{"compound": "BiInLi2S4", "space_group": "C2/c", "method": "r²SCAN", "calculated minimum direct energy gap [eV]": 1.85}
{"compound": "F8InNa2Rh", "space_group": "P-1", "method": "HSE06", "calculated minimum direct energy gap [eV]": 3.94}
{"compound": "Na2GaAlSi2O8", "space_group": "P21", "method": "HSE06", "calculated minimum direct energy gap [eV]": 6.02}
{"compound": "BiCu2S4Y", "space_group": "P3m1", "method": "GGA-PBEsol", "calculated minimum direct energy gap [eV]": 0.47}